Simulation summary

Calculations on zinc incorporated on the niobium sublattice (Zn_Nb) (site 3 of 3) in Nb5Si3 (Fmmm, #69) (site fraction 1/20) with r2SCAN+SOC (remark: doubtful: it includes the strain energy of another functional's geometry) yield a substitution energy of 2.2 eV.